Calculated properties

compound & symmetry & system & functional & result \\
\hline
monoclinic lanthanum zinc carbide (LaZnC) & No. 12 & compare: mixture & DFT-LDA & V$_{0}$ (LDA) 18.78 Å^3/atom; LDA formation energy -0.210 eV/atom; LDA max. site moment 0.00 μ_B \\
hexagonal Zr$_{7}$Co$_{3}$ intermetallic & No. 186 & - & DFT (r2SCAN) & net magnetic moment μ 0.00 μ_B/atom \\